Calculated properties

When MnCdSi (P4/nmm) (constrained to the MgMnSi lattice) is calculated with PBEsol, the transverse speed of sound in a polycrystal is 2.622 km/s and the elastic Debye temperature is 353.7 K.
When Ni2PtMnW2 (P4mm) is calculated with PBEsol (remark: not the ground state), the transverse speed of sound in a polycrystal is 2.487 km/s and the elastic Debye temperature is 352.5 K.